{"compound": "K2TeO3", "space_group": "P-3", "system": "-3% biaxial strain in the (0001) plane", "method": "GGA-PBEsol", "strain component in the direction normal to (0001) [%]": 1.907}
{"compound": "ordered InTe₀.₅Se₀.₂₅S₀.₂₅", "space_group": "P3m1", "system": "+4.5% biaxial strain in the (0001) plane", "method": "PBE+D3(BJ)", "strain component in the direction normal to (0001) [%]": -3.716}
{"compound": "Be3MnAu3Hg", "space_group": "R3", "system": "+3% biaxial strain in the (0001) plane", "method": "GGA-PBEsol", "strain component in the direction normal to (0001) [%]": -2.760}
{"compound": "SnPt2S6", "space_group": "P-31m", "system": "-2% biaxial strain in the (0001) plane", "method": "PBE+D3(BJ)", "strain component in the direction normal to (0001) [%]": 2.792}
{"compound": "WMoS2Se2", "space_group": "P3m1", "system": "+4.5% biaxial strain in the (0001) plane", "method": "PBE+D3(BJ)", "strain component in the direction normal to (0001) [%]": -1.529}
{"compound": "tungsten monophosphide", "space_group": "P-6m2", "system": "+1.5% biaxial strain in the (0001) plane", "method": "GGA-PBEsol", "strain component in the direction normal to (0001) [%]": -1.013}
{"compound": "Bi5AsSe3Te3", "space_group": "P3m1", "system": "+2% biaxial strain in the (0001) plane", "method": "PBE+D3(BJ)", "strain component in the direction normal to (0001) [%]": -2.266}
{"compound": "ordered Mg₀.₅Cd₀.₅SnO₃", "space_group": "R3", "system": "-1% biaxial strain in the (0001) plane", "method": "GGA-PBE", "strain component in the direction normal to (0001) [%]": 0.827}
{"compound": "ordered W₀.₇₅Mo₀.₂₅Se₂", "space_group": "P-6m2", "system": "-0.5% biaxial strain in the (0001) plane", "method": "PBE+D3(BJ)", "strain component in the direction normal to (0001) [%]": 0.202}
{"compound": "SnGe3", "space_group": "P3m1", "system": "-0.8% biaxial strain in the (0001) plane", "method": "GGA-PBEsol", "strain component in the direction normal to (0001) [%]": 0.316}
{"compound": "Co₃GeSnS₂", "space_group": "R-3m", "system": "-1% biaxial strain in the (0001) plane", "method": "GGA-PBEsol", "strain component in the direction normal to (0001) [%]": 0.737}
{"compound": "Ti₃Ir₃GeSi₂", "space_group": "P-6", "system": "-2% biaxial strain in the (0001) plane", "method": "GGA-PBEsol", "strain component in the direction normal to (0001) [%]": 1.788}
{"compound": "TiSiC₂", "space_group": "P6₃mc", "system": "+1.5% biaxial strain in the (0001) plane", "method": "GGA-PBEsol", "strain component in the direction normal to (0001) [%]": -0.849}
{"compound": "ordered LiTa₀.₅Nb₀.₅O₃", "space_group": "R-3", "system": "-1.2% biaxial strain in the (0001) plane", "method": "GGA-PBEsol", "strain component in the direction normal to (0001) [%]": 0.877}
{"compound": "Ga2B3N4As", "space_group": "R3m", "system": "+2.4% biaxial strain in the (0001) plane", "method": "PBE+D3(BJ)", "strain component in the direction normal to (0001) [%]": -0.158}
{"compound": "ScInGaAlO₆", "space_group": "R3", "system": "-1.5% biaxial strain in the (0001) plane", "method": "GGA-PBEsol", "strain component in the direction normal to (0001) [%]": 1.316}